First-principles data

Task: estimate the HSE06 ΔSCF on r²SCAN+rVV10 geometries result for a C atom (bonded to 2 H, C and Si) of intact adsorbed (3-aminopropyl)triethoxysilane on dried amorphous SiO2, with strained, exposed Si and 1.4 free OH per nm² (coverage 0.69 per nm²) (remark: its lab check passed, but had no case like this; one small patch, and a learned potential made the glass; the surface is metastable, as it has a lower form).
Answer: core-level C 1s binding energy (from the vacuum level of the adsorbate-free surface, calibrated to one measured line) 290.25 eV

Task: estimate the r²SCAN ΔSCF on r²SCAN+rVV10 geometries result for a C atom (bonded to 3 H and N; C-N 1.45 Å; one of 4 alike) of intact adsorbed Sn(NMe2)4 on bare Al(111) (coverage 0.91 per nm²) (remark: its lab check passed, but had no case like this; partly dissociated, with a bond stretched by over 18%; at best metastable, as a reacted form is lower; the hole is probably overscreened in this small cell; a charge-transfer final state, so the main line may lie higher).
Answer: core-level C 1s binding energy (from the Fermi level, calibrated to one measured line) 285.71 eV

Task: estimate the PBEsol ΔSCF on r²SCAN+rVV10 geometries result for a C atom (in CH3O; bonded to 3 H and O) of the adsorbed product of the step MeOH → OMe* + H* (MeOH dissociates at a bond to H) on clean Ge(100)-p(2×2) with buckled dimers (θ = 0.78 nm⁻²) (remark: the product may have lower forms).
Answer: core-level C 1s binding energy (from the vacuum level of the adsorbate-free surface, calibrated to one measured line) 290.51 eV

Task: estimate the HSE06 ΔSCF on r²SCAN+rVV10 geometries result for a C atom (bonded to 3 H and C; one of 4 alike) of intact adsorbed SiH3(NiPr2) on hydroxylated monoclinic ZrO2(-111) surface (4.5 bridging OH/nm²) (θ = 0.75 nm⁻²) (remark: its lab check passed, but had no case like this; a bond of the surface opens).
Answer: core-level C 1s binding energy (from the vacuum level of the adsorbate-free surface, calibrated to one measured line) 289.03 eV

Task: estimate the RPBE ΔSCF on r²SCAN+rVV10 geometries result for a C atom (bonded to H and 2 C, and to Si of the surface) of intact adsorbed RuCp2 on bare C54-TiSi2(001) (coverage 0.64 per nm²) (remark: its lab check passed, but had no case like this; the thin slab distorts; the surface is metastable, as it has a lower form; partly dissociated, with a bond stretched by over 18%; a bond of the surface opens).
Answer: core-level C 1s binding energy (from the Fermi level, calibrated to one measured line) 284.20 eV

Q: What does PBEsol ΔSCF on r²SCAN+rVV10 geometries give for a C atom (bonded to 3 H and O) of intact adsorbed SiMe3(OMe) on clean (101) face of TiO2 in the anatase structure (θ = 0.86 nm⁻²) (remark: its lab check passed, but had no case like this)?
A: The core-level C 1s binding energy (from the vacuum level of the adsorbate-free surface, calibrated to one measured line) is 291.85 eV.

Q: What does PBEsol ΔSCF on r²SCAN+rVV10 geometries give for a C atom (in a molecule with no bond to the surface; bonded to 3 C and Hf; one of 2 alike) of intact adsorbed Hf(MeCp)2Me(OMe) on hydroxylated α-Al2O3(0001) surface with 15.3 bridging OH groups per nm² (θ = 0.73 nm⁻²) (remark: its lab check passed, but had no case like this)?
A: The core-level C 1s binding energy (from the vacuum level of the adsorbate-free surface, calibrated to one measured line) is 289.25 eV.

Task: estimate the r²SCAN ΔSCF on r²SCAN+rVV10 geometries result for a C atom (bonded to 3 H and Ga, and to Hf of the surface) of intact adsorbed GaMe3 on HfO2 (amorphous, 6.7 surface F per nm²) (θ = 0.84 nm⁻²) (remark: its lab check passed, but had no case like this; one small patch, and a learned potential made the glass; the surface is metastable, as it has a lower form).
Answer: core-level C 1s binding energy (from the vacuum level of the adsorbate-free surface, calibrated to one measured line) 289.37 eV

Task: estimate the RPBE ΔSCF on r²SCAN+rVV10 geometries result for a C atom (in CH3Al; bonded to 3 H and Al) of the adsorbed product of the step AlMe2* → AlMe* + Me* (earlier: AlMe3 monomer dissociates at its bond to Me) on bare Cu(111) (coverage 1.14 per nm²) (remark: its lab check passed, but had no case like this; the product may have lower forms; the hole is probably overscreened in this small cell).
Answer: core-level C 1s binding energy (from the Fermi level, calibrated to one measured line) 283.93 eV

Task: estimate the PBEsol ΔSCF on r²SCAN+rVV10 geometries result for a C atom (bonded to 2 H, C and S) of intact adsorbed EtSH on clean silicon (111) surface with its 2×2 adatom–rest-atom reconstruction (θ = 0.65 nm⁻²) (remark: its lab check passed, but had no case like this; the real surface's full reconstruction is left out; at best metastable, as a reacted form is lower; less sure, as electrons probably drifted into a level that the hole pulls down).
Answer: core-level C 1s binding energy (from the vacuum level of the adsorbate-free surface, calibrated to one measured line) 291.01 eV

Task: estimate the r²SCAN ΔSCF on r²SCAN+rVV10 geometries result for a C atom (in C14H17Ru; bonded to H and 2 C, and to 3 Ta of the surface) of reacted Ru(EtCp)2 (split into C14H17Ru (on Ta) and H (on Ta)) on bare Ta(110) surface (θ = 0.81 nm⁻²) (remark: its lab check passed, but had no case like this; other products may be lower).
Answer: core-level C 1s binding energy (from the Fermi level, calibrated to one measured line) 284.51 eV

Q: What does PBEsol ΔSCF on r²SCAN+rVV10 geometries give for a C atom (in C2H5; bonded to 2 H and C, and to Si of the surface) of reacted C2H6 (split into C2H5 (on Si) and H (on N)) on clean β-Si3N4(0001) surface (θ = 0.67 nm⁻²) (remark: its lab check passed, but had no case like this; the surface is metastable, as it has a lower form; other products may be lower)?
A: The core-level C 1s binding energy (from the vacuum level of the adsorbate-free surface, calibrated to one measured line) is 289.27 eV.

Task: estimate the r²SCAN ΔSCF on r²SCAN+rVV10 geometries result for a C atom (bonded to 3 H and Pt, and to W of the surface) of intact adsorbed Pt(MeCp)Me3 on bare W(110) surface (θ = 0.88 nm⁻²) (remark: its lab check passed, but had no case like this; partly dissociated, with a bond stretched by over 18%; at best metastable, as a reacted form is lower).
Answer: core-level C 1s binding energy (from the Fermi level, calibrated to one measured line) 283.58 eV

Q: What does PBEsol ΔSCF on r²SCAN+rVV10 geometries give for a C atom (bonded to H and 2 C, and to Ir of the surface) of intact adsorbed (1,5-cyclooctadiene)(ethylcyclopentadienyl)iridium on bare Ir(111) surface (θ = 0.63 nm⁻²) (remark: its lab check passed, but had no case like this; partly dissociated, with a bond stretched by over 18%)?
A: The core-level C 1s binding energy (from the Fermi level, calibrated to one measured line) is 283.80 eV.

Q: What does r²SCAN ΔSCF on r²SCAN+rVV10 geometries give for a C atom (bonded to H and 2 C, and to Co of the surface; one of 4 alike) of intact adsorbed CoCp2 on bare Co(0001) surface (θ = 1.19 nm⁻²) (remark: its lab check passed, but had no case like this; partly dissociated, with a bond stretched by over 18%; at best metastable, as a reacted form is lower)?
A: The core-level C 1s binding energy (from the Fermi level, calibrated to one measured line) is 283.83 eV.

Q: What does RPBE ΔSCF on r²SCAN+rVV10 geometries give for a C atom (bonded to H, 2 C and Ni) of intact adsorbed NiCp2 on bare Mo(110) (coverage 0.89 per nm²) (remark: its lab check passed, but had no case like this; partly dissociated, with a bond stretched by over 18%; at best metastable, as a reacted form is lower)?
A: The core-level C 1s binding energy (from the Fermi level, calibrated to one measured line) is 284.13 eV.

Task: estimate the HSE06 ΔSCF on r²SCAN+rVV10 geometries result for a C atom (in C5H2F6O2; bonded to 3 F and C; one of 2 alike) of reacted hexafluoroacetylacetone (enol) (inserted into a surface Ge-Si bond) on dimer-reconstructed Si0.5Ge0.5(100) bearing OH on Si and H on Ge in all dimers, in an alternating left-right pattern along the row (θ = 0.82 nm⁻²) (remark: its lab check passed, but had no case like this; one random arrangement of the alloy; other products may be lower; less sure, as electrons probably drifted into a level that the hole pulls down).
Answer: core-level C 1s binding energy (from the vacuum level of the adsorbate-free surface, calibrated to one measured line) 296.89 eV

Task: estimate the RPBE ΔSCF on r²SCAN+rVV10 geometries result for a C atom (in C9H15Pt; bonded to 2 H and C, and to Pt of the surface) of the adsorbed product of the step Pt(MeCp)Me3 → C9H15Pt* + H* (Pt(MeCp)Me3 dissociates at a C-H bond of the ring's methyl) on Pt(111) with one fcc-bound O atom per four top-layer Pt atoms (2×2 periodicity) (θ = 0.94 nm⁻²) (remark: its lab check passed, but had no case like this; the program warned about the relaxation's electronic state; the product may have lower forms).
Answer: core-level C 1s binding energy (from the Fermi level, calibrated to one measured line) 283.62 eV

Q: What does r²SCAN ΔSCF on r²SCAN+rVV10 geometries give for a C atom (bonded to 3 H and N; C-N 1.45 Å; one of 4 alike) of intact adsorbed Hf(NMe2)4 on hydroxylated wurtzite ZnO(0001), with 5.6 bridging OH per nm² (coverage 0.92 per nm²) (remark: its lab check passed, but had no case like this; the slab has an unscreened polarization field; the slab's own field lowers the top's lines by roughly 0.2 eV against the substrate's; a bond of the surface opens)?
A: The core-level C 1s binding energy (from the vacuum level of the adsorbate-free surface, calibrated to one measured line) is 288.28 eV.

Q: What does PBEsol ΔSCF on r²SCAN+rVV10 geometries give for a C atom (bonded to H, N and C; one of 2 alike) of intact adsorbed pyridine on clean hexagonal La2O3(0001) (θ = 0.83 nm⁻²) (remark: its lab check passed, but had no case like this; a little less sure, as it converged slowly)?
A: The core-level C 1s binding energy (from the vacuum level of the adsorbate-free surface, calibrated to one measured line) is 291.00 eV.